DFT results

Calculations on UFe₂Si₂ (I4/mmm, No. 139) with PBEsol+SOC yield a magnetic moment of 0.0 μ_B/atom.